NaAg2Sb (Fm-3m) by SevenNet-l3i5 (machine-learned potential) -> elastic stiffness constant C11 45.47 GPa, elastic stiffness constant C12 48.18 GPa, elastic stiffness constant C44 13.88 GPa
MoCu (P4/nmm) by PET-OMAD-S (machine-learned potential) -> heat of formation 0.2 eV/atom